First-principles data

CLi$_{4}$O$_{6}$Ti [C2, No. 5], -3% biaxial strain in the (001) plane / r2SCAN / V/N 9.8 Å3/atom
Si$_{3}$Ta$_{4}$ [R3m, No. 160] / PBE / E$_{f}$ 0.07 eV per atom
scandium orthoniobate [P$\bar{4}$m2, No. 115] / PBEsol / V/N 10.4 Å3/atom
LaAsAl2O6 [R32] / PBE / direction-averaged hole mass m$_{h}$ (harmonic mean) 1.887 m₀
Ga$_{3}$Ir$_{4}$Zr [Im$\bar{3}$m, No. 229] / PET-MAD-S 1.6 (machine-learned potential) / V/N 15.0 Å3/atom
elemental sulfur [P3$_{2}$21, No. 154] / PBE (remark: doubtful: the cell is unstable against strain in DFT) / bulk modulus B 7 GPa [experiment: S (Fddd): bulk modulus = 7.61 GPa (298 K)]
AgAl$_{2}$Cu [P$\bar{6}$m2, No. 187] / RPBE (remark: doubtful: it includes the strain energy of another functional's geometry) / E$_{f}$ -0.05 eV per atom
TaMo2ReS8 [Pmm2], +2% biaxial strain in the (010) plane / HSE06@PBE / calculated E$_{g}$^dir 1.862 eV
AuZn$_{2}$ [I4/mmm, No. 139] / vdW-DF-cx / V/N 14.9 Å3/atom
GeSiTaZr [Pmm2, No. 25] / r2SCAN+rVV10 / electronic density of states near the Fermi level (within about 0.2 eV) 0.368 states/eV per atom
In4Se3S [P3m1], -1.5% biaxial strain in the (0001) plane / PBE+D3(BJ) / strain perpendicular to the (0001) plane 0.977 %
Al$_{3}$Rh [Pm$\bar{3}$m, No. 221] / PET-MAD-S 1.6 (machine-learned potential) (remark: without LO-TO splitting) / highest Γ-point phonon frequency 392 cm⁻¹